Simulation summary

Within r²SCAN, an O atom (bonded to 3 Ga at 1.83 to 1.85 Å) in amorphous Ga2O3 (defect-free, quenched sample 8) (remark: such values missed their lab check; a learned potential made the glass) is found to have a quadrupole coupling C_Q of ¹⁷O of 5.14 MHz and a field-gradient asymmetry η of 0.26.
Within r²SCAN, an O atom (bonded to 1 In and 2 Ga at 1.80 to 2.09 Å) in amorphous oxide with a metal composition of In:Ga:Zn = 2:1:3 (defect-free, quenched sample 6) (remark: such values missed their lab check; a learned potential made the glass) is found to have a quadrupole coupling C_Q of ¹⁷O of 5.00 MHz and a field-gradient asymmetry η of 0.08.
An O atom (bonded to 2 In and 2 Ga; 2.49 Å from the defect) at an O vacancy holding one H (charge +1; as H on metal; the missing O was bonded to 1 In, 1 Ga and 1 Zn; nearest metals Ga at 1.8 Å, In at 2.1 Å, Zn at 2.3 Å, Ga at 3.1 Å and In at 3.7 Å) in amorphous oxide with a metal composition of In:Ga:Zn = 3:2:1 was studied in HSE06 on r2SCAN geometries (remark: such values missed their lab check; a learned potential made the glass; the sign means little, as η is near 1), where its quadrupole coupling C_Q of ¹⁷O equals -2.73 MHz.
Within HSE06 on r2SCAN geometries, an O atom (bonded to 1 In and 3 Zn; 2.63 Å from the defect) at an O vacancy with one H 2.1 Å away (charge -1; as H on metal; the missing O was bonded to 2 In and 2 Zn; the metals nearest to the vacant site are In at 1.4 Å, Zn at 2.2 Å, Zn at 2.6 Å, Zn at 2.7 Å and In at 2.7 Å) in amorphous In-Ga-Zn oxide (In:Ga:Zn = 5:1:6) (remark: such values missed their lab check; a learned potential made the glass; the structure isn't a minimum in HSE06; it may ionize in a larger cell; metals trap two of the electrons, and in HSE06 such forms are almost never as stable as charge +1) is found to have a quadrupole coupling C_Q of ¹⁷O of -1.29 MHz.
An O atom (bonded to 1 In and 2 Ga; 2.90 Å from the defect) at interstitial H (charge -1; as H on metal; nearest metals In at 1.8 Å, In at 1.9 Å, Ga at 2.6 Å, Ga at 3.0 Å and Ga at 3.1 Å) in non-crystalline In-Ga oxide of metal composition In:Ga = 1:2 was studied in HSE06 on r2SCAN geometries (remark: such values missed their lab check; a learned potential made the glass; usually not the lowest form at this charge; includes a lasting rearrangement of the glass), where its quadrupole coupling C_Q of ¹⁷O equals 5.44 MHz.
Within HSE06 on r2SCAN geometries, an O atom (bonded to 1 In and 2 Ga at 1.81 to 2.20 Å) in amorphous oxide with a metal composition of In:Ga:Zn = 2:3:1 (defect-free, quenched sample 6) (remark: such values missed their lab check; a learned potential made the glass) is found to have a quadrupole coupling C_Q of ¹⁷O of -3.77 MHz.
An O atom (bonded to 4 In; 3.99 Å from the defect) at interstitial H (charge +1; as a hydroxyl; nearest metals Zn at 2.4 Å, Ga at 2.5 Å, In at 2.6 Å, In at 2.8 Å and In at 2.9 Å) in amorphous oxide with a metal composition of In:Ga:Zn = 4:1:1 was studied in r²SCAN (remark: such values missed their lab check; a learned potential made the glass), where its quadrupole coupling C_Q of ¹⁷O equals 2.12 MHz and its field-gradient asymmetry η equals 0.80.
Within HSE06 on r2SCAN geometries, an O atom (bonded to 2 In and 1 Ga; 3.23 Å from the defect) at an O vacancy (charge +2; the missing O was bonded to 4 In; nearest metals In at 2.2 Å, In at 2.4 Å, In at 2.6 Å, In at 2.7 Å and In at 3.5 Å) in non-crystalline In-Ga oxide of metal composition In:Ga = 2:1 (remark: such values missed their lab check; a learned potential made the glass) is found to have a quadrupole coupling C_Q of ¹⁷O of 3.79 MHz.
An O atom (bonded to 2 In and 3 Zn; 3.88 Å from the defect) at an O vacancy holding two H (charge 0; as two H on metals; the missing O was bonded to 2 In and 2 Zn; nearest metals Zn at 1.9 Å, In at 2.2 Å, In at 2.5 Å, Zn at 2.7 Å and Zn at 3.6 Å) in non-crystalline In-Zn oxide of metal composition In:Zn = 1:5 was studied in r²SCAN (remark: such values missed their lab check; a learned potential made the glass), where its quadrupole coupling C_Q of ¹⁷O equals -1.33 MHz and its field-gradient asymmetry η equals 0.54.
Within LAK on r2SCAN geometries, an O atom (bonded to 1 In, 1 Ga and 1 Zn; to 1 In, 1 Ga and 2 Zn without the defect; 2.46 Å from the defect) at an O vacancy holding two H (charge 0; as two H on metals; the missing O was bonded to 2 In and 1 Zn; nearest metals Zn at 2.0 Å, In at 2.1 Å, Zn at 2.9 Å, In at 3.1 Å and Zn at 3.4 Å) in amorphous In-Ga-Zn oxide (In:Ga:Zn = 2:1:2) (remark: such values missed their lab check; a learned potential made the glass; includes a lasting rearrangement of the glass) is found to have a quadrupole coupling C_Q of ¹⁷O of 5.43 MHz.
Within HSE06 on r2SCAN geometries, an O atom (bonded to 3 Ga at 1.88 to 1.95 Å) in amorphous oxide with a metal composition of In:Ga:Zn = 1:4:1 (defect-free, quenched sample 3) (remark: such values missed their lab check; a learned potential made the glass) is found to have a quadrupole coupling C_Q of ¹⁷O of 4.65 MHz.
Within r²SCAN, an O atom (bonded to 3 Ga at 1.87 to 1.98 Å) in non-crystalline Ga-Zn oxide of metal composition Ga:Zn = 5:1 (defect-free, quenched sample 6) (remark: such values missed their lab check; a learned potential made the glass) is found to have a quadrupole coupling C_Q of ¹⁷O of 4.38 MHz and a field-gradient asymmetry η of 0.82.
Within HSE06 on r2SCAN geometries, an O atom (bonded to 1 Ga and 3 Zn; 3.32 Å from the defect) at interstitial H (charge -1; as a hydroxyl; nearest metals Zn at 2.5 Å, Ga at 2.5 Å, Zn at 2.6 Å, Zn at 2.7 Å and Zn at 3.0 Å) in amorphous Ga-Zn oxide (Ga:Zn = 1:2) (remark: such values missed their lab check; a learned potential made the glass; metals trap two of the electrons, and in HSE06 such forms are almost never as stable as charge +1; includes a lasting rearrangement of the glass) is found to have a quadrupole coupling C_Q of ¹⁷O of -3.04 MHz.
An O atom (bonded to 3 In and 1 Zn; 3.11 Å from the defect) at an O vacancy holding one H (charge +1; as H on metal; the missing O was bonded to 3 In; nearest metals In at 2.0 Å, In at 2.3 Å, In at 2.3 Å, Zn at 3.0 Å and In at 3.4 Å) in amorphous In-Zn oxide (In:Zn = 5:1) was studied in LAK on r2SCAN geometries (remark: such values missed their lab check; a learned potential made the glass; the sign means little, as η is near 1), where its quadrupole coupling C_Q of ¹⁷O equals -2.46 MHz.
Within HSE06 on r2SCAN geometries, an O atom (bonded to 1 In and 2 Ga; 3.12 Å from the defect) at interstitial H (charge +1; as a hydroxyl; nearest metals Ga at 2.3 Å, Ga at 2.5 Å, In at 2.5 Å, Ga at 2.6 Å and Ga at 3.0 Å) in non-crystalline In-Ga oxide of metal composition In:Ga = 1:5 (remark: such values missed their lab check; a learned potential made the glass) is found to have a quadrupole coupling C_Q of ¹⁷O of -5.23 MHz.
Within LAK on r2SCAN geometries, an O atom (bonded to 3 In; 2.48 Å from the defect) at an O vacancy (charge +2; the missing O was bonded to 3 In and 1 Zn; nearest metals In at 2.5 Å, In at 2.6 Å, Zn at 2.7 Å, In at 2.9 Å and In at 3.4 Å) in amorphous oxide with a metal composition of In:Ga:Zn = 3:1:1 (remark: such values missed their lab check; a learned potential made the glass) is found to have a quadrupole coupling C_Q of ¹⁷O of 4.09 MHz.
Within HSE06 on r2SCAN geometries, an O atom (bonded to 1 Ga and 3 Zn at 1.92 to 2.01 Å) in amorphous oxide with a metal composition of In:Ga:Zn = 1:2:1 (defect-free, quenched sample 5) (remark: such values missed their lab check; a learned potential made the glass) is found to have a quadrupole coupling C_Q of ¹⁷O of 2.35 MHz.
An O atom (neighbours Ga at 1.89 Å (which has 4 O), Zn at 2.00 Å (4 O), In at 2.15 Å (5 O), Zn at 2.16 Å (3 O); 2.4 Å from the defect) at an O vacancy (charge 0; the missing O was bonded to 1 Ga and 3 Zn; nearest metals Zn at 1.5 Å, Ga at 2.2 Å, Zn at 2.4 Å, Zn at 2.6 Å and Ga at 3.1 Å) in amorphous oxide with a metal composition of In:Ga:Zn = 1:3:6 was studied in HSE06 on r2SCAN geometries (remark: such values missed their lab check; a learned potential made the glass; it may ionize in a larger cell), where its quadrupole coupling C_Q of ¹⁷O equals -2.61 MHz and its field-gradient asymmetry η equals 0.72.
Within r²SCAN, an O atom (bonded to 2 Ga and 1 Zn; 2.91 Å from the defect) at interstitial H (charge -1; as H on metal; nearest metals Ga at 1.5 Å, Ga at 2.6 Å, Ga at 2.8 Å, Ga at 3.1 Å and Zn at 3.1 Å) in non-crystalline Ga-Zn oxide of metal composition Ga:Zn = 2:1 (remark: such values missed their lab check; a learned potential made the glass; usually not the lowest form at this charge; includes a lasting rearrangement of the glass) is found to have a quadrupole coupling C_Q of ¹⁷O of 5.10 MHz and a field-gradient asymmetry η of 0.46.
Within r²SCAN, an O atom (bonded to 1 In and 3 Zn at 1.93 to 2.46 Å) in amorphous oxide with a metal composition of In:Ga:Zn = 1:1:4 (defect-free, quenched sample 5) (remark: such values missed their lab check; a learned potential made the glass) is found to have a quadrupole coupling C_Q of ¹⁷O of -1.38 MHz and a field-gradient asymmetry η of 0.42.
An O atom (bonded to 2 In and 1 Ga; 2.85 Å from the defect) at interstitial H (charge +1; as a hydroxyl; nearest metals Ga at 2.4 Å, Ga at 2.6 Å, Ga at 2.8 Å, In at 3.1 Å and Zn at 3.1 Å) in amorphous oxide with a metal composition of In:Ga:Zn = 2:1:1 was studied in LAK on r2SCAN geometries (remark: such values missed their lab check; a learned potential made the glass), where its quadrupole coupling C_Q of ¹⁷O equals 5.20 MHz.
An O atom (bonded to 2 In and 1 Zn; to 2 In and 2 Zn without the defect; 1.67 Å from the defect) at interstitial H (charge -1; as a hydroxyl; nearest metals Zn at 2.5 Å, Zn at 2.6 Å, Zn at 2.6 Å, Zn at 2.6 Å and In at 2.7 Å) in amorphous oxide with a metal composition of In:Ga:Zn = 1:1:2 was studied in LAK on r2SCAN geometries (remark: such values missed their lab check; a learned potential made the glass; it may ionize in a larger cell; metals trap two of the electrons, and in HSE06 such forms are almost never as stable as charge +1; includes a lasting rearrangement of the glass), where its quadrupole coupling C_Q of ¹⁷O equals 2.49 MHz.
An O atom (bonded to 4 Zn; 2.90 Å from the defect) at an O vacancy holding two H (charge 0; as two H on metals; the missing O was bonded to 1 Ga and 3 Zn; nearest metals Ga at 1.8 Å, Zn at 2.0 Å, Zn at 2.7 Å, Zn at 2.8 Å and Zn at 3.1 Å) in amorphous Ga-Zn oxide (Ga:Zn = 1:5) was studied in r²SCAN (remark: such values missed their lab check; a learned potential made the glass), where its quadrupole coupling C_Q of ¹⁷O equals 2.89 MHz and its field-gradient asymmetry η equals 0.78.
An O atom (bonded to 3 In and 1 Zn; 3.23 Å from the defect) at an O vacancy with one H 3.3 Å away (charge -1; as H on metal; the missing O was bonded to 2 Ga and 1 Zn; the metals nearest to the vacant site are Ga at 1.6 Å, In at 2.0 Å, Ga at 2.2 Å, Zn at 3.3 Å and In at 3.7 Å) in amorphous In-Ga-Zn oxide (In:Ga:Zn = 10:1:1) was studied in r²SCAN (remark: such values missed their lab check; a learned potential made the glass; it may ionize in a larger cell; metals trap two of the electrons, and in HSE06 such forms are almost never as stable as charge +1; includes a lasting rearrangement of the glass), where its quadrupole coupling C_Q of ¹⁷O equals -2.80 MHz and its field-gradient asymmetry η equals 0.86.
An O atom (bonded to 2 In and 2 Zn; 2.96 Å from the defect) at an O vacancy (charge 0; the missing O was bonded to 1 In and 2 Ga; nearest metals Ga at 1.6 Å, Ga at 1.8 Å, In at 2.5 Å, Ga at 3.0 Å and Zn at 3.2 Å) in amorphous In-Ga-Zn oxide (In:Ga:Zn = 1:3:2) was studied in r²SCAN (remark: such values missed their lab check; a learned potential made the glass), where its quadrupole coupling C_Q of ¹⁷O equals -2.40 MHz and its field-gradient asymmetry η equals 0.66.
An O atom (bonded to 4 Zn; to 3 Zn without the defect; 3.98 Å from the defect) at interstitial H (charge -1; as a hydroxyl; nearest metals Zn at 2.4 Å, Zn at 2.5 Å, Zn at 2.5 Å, Zn at 2.5 Å and In at 3.1 Å) in amorphous In-Zn oxide (In:Zn = 1:2) was studied in LAK on r2SCAN geometries (remark: such values missed their lab check; a learned potential made the glass; it may ionize in a larger cell; metals trap two of the electrons, and in HSE06 such forms are almost never as stable as charge +1; includes a lasting rearrangement of the glass), where its quadrupole coupling C_Q of ¹⁷O equals -1.81 MHz.
An O atom (bonded to 3 In; 3.09 Å from the defect) at interstitial H (charge -1; as H on metal; nearest metals In at 1.8 Å, In at 1.9 Å, Zn at 2.6 Å, In at 3.2 Å and Zn at 3.5 Å) in non-crystalline In-Zn oxide of metal composition In:Zn = 2:1 was studied in LAK on r2SCAN geometries (remark: such values missed their lab check; a learned potential made the glass; usually not the lowest form at this charge), where its quadrupole coupling C_Q of ¹⁷O equals 4.75 MHz.
Within HSE06 on r2SCAN geometries, an O atom (bonded to 1 In, 1 Ga and 1 Zn; 3.80 Å from the defect) at interstitial H (charge +1; as a hydroxyl; nearest metals Ga at 2.2 Å, Zn at 2.4 Å, Zn at 2.4 Å, Zn at 2.5 Å and In at 2.7 Å) in amorphous phase of InGaZnO4 (3 K/ps quench) (remark: such values missed their lab check; a learned potential made the glass; the sign means little, as η is near 1) is found to have a quadrupole coupling C_Q of ¹⁷O of -3.23 MHz.
Within HSE06 on r2SCAN geometries, an O atom (bonded to 4 In; 3.36 Å from the defect) at an O vacancy (charge +2; the missing O was bonded to 4 In; nearest metals In at 2.4 Å, In at 2.4 Å, In at 2.4 Å, In at 2.5 Å and In at 3.1 Å) in am-In2O3 (remark: such values missed their lab check; a learned potential made the glass) is found to have a quadrupole coupling C_Q of ¹⁷O of 2.39 MHz.
Within r²SCAN, an O atom (bonded to 1 In and 4 Zn at 1.99 to 2.31 Å) in non-crystalline In-Zn oxide of metal composition In:Zn = 1:3 (defect-free, quenched sample 7) (remark: such values missed their lab check; a learned potential made the glass) is found to have a quadrupole coupling C_Q of ¹⁷O of 1.99 MHz and a field-gradient asymmetry η of 0.28.
An O atom (bonded to 3 In and 1 Zn; 3.81 Å from the defect) at interstitial H (charge -1; as H on metal; nearest metals In at 1.8 Å, Zn at 2.6 Å, In at 3.1 Å, Zn at 3.1 Å and Zn at 3.1 Å) in non-crystalline In-Zn oxide of metal composition In:Zn = 1:1 was studied in r²SCAN (remark: such values missed their lab check; a learned potential made the glass; usually not the lowest form at this charge), where its quadrupole coupling C_Q of ¹⁷O equals 2.78 MHz and its field-gradient asymmetry η equals 0.72.
Within HSE06 on r2SCAN geometries, an O atom (bonded to 2 In and 1 Ga; 3.02 Å from the defect) at an O vacancy holding one H (charge -1; as H on metal; the missing O was bonded to 3 In and 1 Ga; nearest metals Ga at 1.5 Å, In at 2.4 Å, In at 2.4 Å, In at 2.5 Å and Ga at 3.6 Å) in non-crystalline In-Ga oxide of metal composition In:Ga = 1:1 (remark: such values missed their lab check; a learned potential made the glass; it may ionize in a larger cell; metals trap two of the electrons, and in HSE06 such forms are almost never as stable as charge +1) is found to have a quadrupole coupling C_Q of ¹⁷O of 1.99 MHz.